Computed values

Q: What does DFT (r2SCAN) give for the o-Ni4B3 (013) surface (slab: large)?
A: The r²SCAN adsorption energy of N is -0.82 eV, the r²SCAN adsorption energy of O is -0.82 eV and the r2SCAN-calculated ΔΔE_ads(N − O) is -0.01 eV.

Q: What does DFT (r2SCAN) give for the Ru3B2 (0001) surface (P-62m) (slab: large)?
A: The r²SCAN adsorption energy of N is -1.69 eV, the r²SCAN adsorption energy of O is -1.17 eV and the r2SCAN-calculated ΔΔE_ads(N − O) is -0.52 eV.

Task: estimate the DFT (r2SCAN) result for the LiFeIr2 (110) surface (Fm-3m) (slab: large).
Answer: r²SCAN adsorption energy of N -1.28 eV, r²SCAN adsorption energy of O -0.37 eV and r2SCAN-calculated ΔΔE_ads(N − O) -0.90 eV

Task: estimate the DFT (r2SCAN) result for the (001) surface of CrMn5RhIr5Pd (I4mm) (slab: large).
Answer: r²SCAN adsorption energy of N -1.16 eV, r²SCAN adsorption energy of O 0.23 eV and r2SCAN-calculated ΔΔE_ads(N − O) -1.39 eV

Q: What does DFT (r2SCAN) give for the Mn3Rh2Ir2 (107) surface (I4/mmm) (slab: large)?
A: The r²SCAN adsorption energy of N is -0.18 eV, the r²SCAN adsorption energy of O is -0.48 eV and the r2SCAN-calculated ΔΔE_ads(N − O) is 0.30 eV.

Task: estimate the DFT (r2SCAN) result for the Fe3Co (110) surface (P4/mmm) (slab: large).
Answer: r²SCAN adsorption energy of N -1.16 eV

Task: estimate the DFT (r2SCAN) result for the (001) surface of Mo6Os7Pt2N3 (Cm) (slab: large).
Answer: r²SCAN adsorption energy of N -0.99 eV, r²SCAN adsorption energy of O 0.04 eV and r2SCAN-calculated ΔΔE_ads(N − O) -1.02 eV

Q: What does DFT (r2SCAN) give for the Co5Rh16Ge7 (100) surface (P4/mmm) (slab: large)?
A: The r²SCAN adsorption energy of N is 0.07 eV, the r²SCAN adsorption energy of O is 0.60 eV and the r2SCAN-calculated ΔΔE_ads(N − O) is -0.53 eV.

Task: estimate the DFT (r2SCAN) result for the Mn3FeOs4 (100) surface (Amm2) (slab: large).
Answer: r²SCAN adsorption energy of N -1.46 eV, r²SCAN adsorption energy of O -0.99 eV and r2SCAN-calculated ΔΔE_ads(N − O) -0.46 eV

Task: estimate the DFT (r2SCAN) result for the ReFeIr2 (102) surface (P4/mmm) (slab: large).
Answer: r²SCAN adsorption energy of N -0.66 eV, r²SCAN adsorption energy of O -0.67 eV and r2SCAN-calculated ΔΔE_ads(N − O) 0.01 eV

Task: estimate the DFT (r2SCAN) result for the Fe3Co4Ge (001) surface (P4/mmm) (slab: large).
Answer: r²SCAN adsorption energy of N -1.37 eV

Task: estimate the DFT (r2SCAN) result for the Fe3Al (001) surface (P4/mmm) (slab: large).
Answer: r²SCAN adsorption energy of N -1.19 eV, r²SCAN adsorption energy of O -1.34 eV and r2SCAN-calculated ΔΔE_ads(N − O) 0.14 eV

Q: What does DFT (r2SCAN) give for the OsIr (102) surface (P4/nmm) (slab: large)?
A: The r²SCAN adsorption energy of N is -1.27 eV, the r²SCAN adsorption energy of O is -0.32 eV and the r2SCAN-calculated ΔΔE_ads(N − O) is -0.95 eV.

Task: estimate the DFT (r2SCAN) result for the La6Nd4Ir23 (201) surface (C2/m) (slab: large).
Answer: r²SCAN adsorption energy of N -1.38 eV, r²SCAN adsorption energy of O -1.08 eV and r2SCAN-calculated ΔΔE_ads(N − O) -0.30 eV

Q: What does DFT (r2SCAN) give for ZrNb3In10 (Amm2) (slab: large) (remark: −0.99 eV on another face)?
A: The r²SCAN adsorption energy of N is -1.84 eV.

Task: estimate the DFT (r2SCAN) result for the (111) surface of Cr23C6-type Fe23B6 (Fm-3m).
Answer: r²SCAN adsorption energy of N -1.22 eV

Q: What does DFT (r2SCAN) give for the Ti4Ni5Sb5 (210) surface (I-4) (slab: large)?
A: The r²SCAN adsorption energy of N is -1.83 eV.

Q: What does DFT (r2SCAN) give for half-Heusler TiCoSb (F-43m) (slab: large) (remark: −0.17 eV on another face)?
A: The r²SCAN adsorption energy of N is -1.21 eV.

Q: What does DFT (r2SCAN) give for the (001) surface of Y5CSe4 (I4/m)?
A: The r²SCAN adsorption energy of N is -1.44 eV.